Task: estimate the r2SCAN result for cubic Ir (iridium) [Fm-3m, no. 225] (under [100] uniaxial compressive stress) (remark: past the first instability in r2SCAN).
Answer: true compressive stress (at 10% compressive strain) 49.1 GPa, true compressive stress (at 12% compressive strain) 55.3 GPa, true compressive stress (at 14% compressive strain) 57.3 GPa, true compressive stress (at 15% compressive strain) 56.3 GPa and true compressive stress (at 16% compressive strain) 52.4 GPa

Q: What does r2SCAN give for diffusion of Ta-site Ga via Ta vacancies in theta-tantalum(III) nitride [P-6m2, no. 187] (path: the lowest for long-range travel within one plane) (remark: not checked against measurements)?
A: The migration barrier is 3.15 eV.

Task: estimate the HSE06 ΔSCF on r2SCAN+rVV10 geometries result for a surface N atom (bonded to 2 H and Si, and to B of the adsorbate; donating an H bond to N; level with the adsorbate-free surface's top heavy atom) beside intact adsorbed BF3 on Si3N4(0001) (β phase, NH2: 6.0 nm⁻², NH: 6.0 nm⁻²) (adsorbed at an areal density of 0.67/nm²) (remark: its lab check passed, but had no case like this).
Answer: core-level N 1s binding energy (from the vacuum level of the adsorbate-free surface, calibrated to one measured line) 403.65 eV and core-level N 1s binding-energy shift (relative to the substrate's own line) 3.21 eV

Task: estimate the DD-RSH-CAM result for Co at the B position in zinc-blende boron monophosphide [F-43m, no. 216].
Answer: distance from the Co atom to its nearest neighbour, P (charge +1) 2.19 Å, displacement of the Co atom from the lattice site (charge +1) 0.01 Å, distance from the Co atom to its nearest neighbour, P (charge 0) 2.15 Å, displacement of the Co atom from the lattice site (charge 0) 0.01 Å, distance from the Co atom to its nearest neighbour, P (charge -1) 2.15 Å and displacement of the Co atom from the lattice site (charge -1) 0.00 Å

Q: What does r2SCAN+rVV10 give for Ge2H6/α-cristobalite SiO2(101), single-silanol density 4.9 nm⁻² (intact molecule, surface coverage 0.61 nm^-2)?
A: The shortest nonbonded distance from adsorbate Ge to surface O is 3.43 Å, the largest change in Ge-H bond length on adsorption is 0.003 Å and the largest change in Ge-Ge bond length on adsorption is 0.002 Å.

Q: What does RPBE//rev-vdW-DF2 give for the orthorhombic Rh2Si(1 0 0) surface [Pnma, no. 62] (outer planes as cut: Rh/Rh/Rh/Rh at depths of 0.0/0.7/1.0/1.7 Å, axes: 5.5 × 3.9 × 7.4 Å) (remark: not checked against measurements)?
A: The work function is 4.15 eV.

Q: What does transition-state theory on rev-vdW-DF2//r2SCAN+rVV10 give for HfI4 adsorbed on a full inhibitor layer of ethanol (bound by EtOH → C2H5O* + ½ H2; 4.7 per nm²), less one molecule per cell, on bare Cu(111) (1.48 nm² cell, gas at 10 Pa) (remark: not checked against measurements; the inhibitors move aside, over an unknown barrier; with estimated vibrations)?
A: The log10 of the equilibrium fractional coverage by the intact molecule, ignoring reactions (250 °C) is 0.0.

Task: estimate the HSE06 on r2SCAN geometries result for an O atom (bonded to 1 In and 3 Zn; 3.50 Å from the defect) at an O vacancy holding two H (charge 0; as two H on metals; the missing O was bonded to 1 In, 1 Ga and 2 Zn; nearest metals Zn at 2.0 Å, Zn at 2.0 Å, Ga at 2.5 Å, In at 2.8 Å and Zn at 3.1 Å) in amorphous mixed oxide of indium, gallium and zinc in the atomic proportions 2:1:2 (remark: such values missed their lab check; a learned potential made the glass; includes a lasting rearrangement of the glass).
Answer: quadrupole coupling C_Q of ¹⁷O 1.75 MHz

Q: What does optB88-vdW//rev-vdW-DF2 give for SiF2N(CH3)2 adsorption on Ru/Si-terminated CsCl-type RuSi(110) (remark: the same calculation in rev-vdW-DF2 missed its lab check)?
A: The formation energy (against CH4(g), NH3(g), SiH4(g), HF(g) and H2(g)) is -2.94 eV.

Task: estimate the r2SCAN on HSE06 geometries result for the H interstitial in theta-aluminum(III) oxide (charge 0, spin 1/2, about Cs symmetry, nucleus: O with 1 H at 1.52 Å and 3 Al at 1.78 to 1.92 Å, 1.52 Å from the atom with the most spin) (remark: this charge is never the stable one; in a test radical the isotropic part was over 25% off the all-electron value).
Answer: isotropic ¹⁷O hyperfine coupling a -144 MHz and axial ¹⁷O hyperfine coupling b (A∥ = a + 2b) -32.4 MHz

Task: estimate the PBE0-D3(BJ)//ωB97X-D3(BJ) result for the gas-phase dissociative electron attachment e⁻ + c-C4H3F5 → C4H3F4 (SMILES F[C]1CC(F)C1(F)F) + F⁻ (parent molecule: 1,1,2,2,3-pentafluorocyclobutane) (remark: not checked against measurements).
Answer: thermochemical threshold energy at 0 K 1.68 eV

Task: estimate the transition-state theory on optB88-vdW//r2SCAN+rVV10 (no better than guessing on published processes) result for the initial uptake of (ethylcyclopentadienyl)(pyrrolyl)ruthenium after the inhibitor acetic acid (100 Pa; a layer with a one-molecule gap in each cell wherever it stays) on bare Ru(0001) as against amorphous SiO2 with 4.1 × 10¹⁴ OH/cm² (precursor partial pressure 10 Pa) (remark: r2SCAN+rVV10 missed its lab check on sticking probabilities; first steps on ideal surfaces, not a film's selectivity; one patch of a glass that a learned potential made; the limits are for a further step that takes 1 s or no time; the slab has a lower form; this approach missed its lab check on selectivity; uptake on Ru(0001) is rough; uptake on SiO2 may be too low).
Answer: lower limit of log10 of the uptake rate on Ru(0001) over that on SiO2 (150 °C) -18.0 and upper limit of log10 of the uptake rate on Ru(0001) over that on SiO2 (150 °C) -11.5

Task: estimate the PBEsol result for K at the Ga position in wurtzite gallium mononitride (q = -2).
Answer: on-site force constant of K (softest direction) 9.7 eV/Å², on-site force constant of K (intermediate direction) 9.7 eV/Å² and on-site force constant of K (stiffest direction) 10.0 eV/Å²

Q: What does transition-state theory on HSE06-D3(BJ)//r2SCAN+rVV10 give for the reaction AsH3(g) → AsH2* + H* (dissociative adsorption; AsH2 goes to the Ga atom and H to the Si atom) at the two atoms of one dimer (bare Si and bare Ga) on clean Si(001)-2x1 (cell cross-section 2.36 nm² parallel to the surface) (remark: r2SCAN+rVV10 missed its lab check on barriers; a lower path may exist)?
A: The log10 of the rate of crossing the barrier in s⁻¹ (from the gas at 1 Torr, per free site, 400 °C) is 3.1, the log10 of the rate of crossing the barrier in s⁻¹ (from the gas at 1 Torr, per free site, 600 °C) is 3.2, the log10 of the rate of crossing the barrier in s⁻¹ (from the gas at 1 Torr, per free site, 800 °C) is 3.3 and the log10 of the rate of crossing the barrier in s⁻¹ (from the gas at 1 Torr, per free site, 1000 °C) is 3.4.

Q: What does PBEsol + a wind-force scattering model give for the jump of one host Si atom into a neighboring Si vacancy in Mo3Si [Pm-3n] (4.23 Å jump with fractional vector 0.5, 0.5, 0.5) (remark: the same calculation in r2SCAN missed its lab check; the scattering model may not suit this case; its sign is often wrong in transition metals)?
A: The electron-wind coefficient K, the wind's effective charge times the resistivity (negative if pushed along the electron flow) (current along the jump) is 110 μΩ cm.

Q: What does r2SCAN give for Pt on Hf's site in HfZrO4 [Pc] (polar orthorhombic phase, Hf and Zr in alternate (001) planes, charge 0)?
A: The Bader charge of O (mean over 3 atoms 2.0 Å from the defect's centre) is -1.14 e, the Bader charge of O (mean over 3 atoms 2.1 Å from the defect's centre) is -1.18 e, the Bader charge of O (one atom 2.9 Å from the defect's centre) is -1.26 e, the Bader charge of Zr (one atom 3.2 Å from the defect's centre) is 2.67 e, the Bader charge of O (one atom 3.3 Å from the defect's centre) is -1.31 e and the Bader charge of Zr (mean over 2 atoms 3.4 Å from the defect's centre) is 2.67 e.